Computed values

Formula & Symmetry & Method & Result \\
\hline
CaTa2F11 (calcium tantalum fluoride) & #72 & r2SCAN & current spin polarization 100 % \\
LuBiO4 & I41/a & r2SCAN & electron band mass 0.33 m_e \\
Hf-Pd-Pt compound HfPd2Pt & #63 & r2SCAN & Fermi-level density of states g(E_F) in the presence of SOC 0.24 per eV per atom \\
CaPbGa4O8 (calcium lead gallium oxide) & #44 & r2SCAN + SOC & E_g (r2SCAN+SOC) 3.55 eV \\